DFT results

crystal, symmetry, system, theory, result
Fe2NiPtB4, "Pm, #6", -, PBEsol, mean density of states in a window of roughly ±0.2 eV centred on EF 0.362 states/eV per atom; spin polarisation near the Fermi level -30.66 %; maximum site-projected spin moment 0.430 μ_B
SnSiTe, "P4/nmm, #129", "(001) biaxial strain, ε∥ = +2.4%, ε⊥ = 0", PBEsol, mean density of states in a window of roughly ±0.2 eV centred on EF 0.437 states/eV per atom